{"compound": "amorphous InGaZnO4 of low density (5.53 g/cm³)", "system": "O atom (bonded to 1 In, 1 Ga and 2 Zn; 3.38 Å from the defect) at an O vacancy holding two H (charge 0; as two H on metals; the missing O was bonded to 2 In, 1 Ga and 1 Zn; nearest metals Ga at 1.7 Å, Zn at 2.1 Å, In at 2.5 Å, In at 2.8 Å and Ga at 2.9 Å)", "method": "HSE06 on r2SCAN geometries", "remark": "such values missed their lab check; a learned potential made the glass", "¹⁷O quadrupole coupling constant (C_Q) [MHz]": 3.87}